Simulation summary

Q: What does r2SCAN meta-GGA give for CsCl-type TiCo?
A: The density of states within about 0.4 eV of the Fermi energy is 0.635 states/eV per atom, the spin polarisation in the vicinity of the Fermi level is 64.27 % and the highest spin moment of any atom is 1.391 μB.

Q: What does DFT (PBEsol) give for the (010) surface of Cu2CdGeSeTe3 [Cm] (8.5 Å film)?
A: The CBM depth below vacuum is 4.1 eV.

Task: estimate the r2SCAN meta-GGA result for the (110) face of Cs3CoH6 [Fm-3m] (9.3 Å slab).
Answer: CBM depth below vacuum 1.3 eV

Q: What does r2SCAN+rVV10 give for Sc4Cu4PO7 [P-6m2] (middle dopant–dopant configuration)?
A: The total spin moment per cell is 1.986 μB and the highest spin moment of any atom is 0.275 μB.